Calculated properties

formula; space group; system; method; E_vac − E_F [eV]
Ti5VGa6(001) slab; Immm; film 17.5 angstroms in thickness; hybrid DFT (HSE06); 4.11
Ta4FeRh(101) slab; P4/mcc; film 5.9 angstroms in thickness; DFT (PBEsol); 4.36
Ti2Nb2CN3(010) slab; C2/m; film 4.6 angstroms in thickness; HSEsol; 3.56
Sc3RuPt2; -; (10-10) film, about 12 Å thick ({211} on the underlying cubic axes), with Pd for the outermost Pt; hybrid DFT (HSE06); 3.21
Y3Co2; -; (0001)-oriented film, around 12 angstroms thick, outermost yttrium swapped out for lanthanum; vdW-DF-cx+U+SOC; 2.35
BaPd5Ga2; Immm; (010) surface, 10.6 Å film; HSEsol; 3.82
Hf5MoRu4(110) slab; P4/mmm; film 9.1 angstroms in thickness; DFT (r2SCAN); 4.44
MoNiB2; -; (001) film, about 13 Å thick (on the ordered crystal's own axes); DFT (PBEsol); 4.66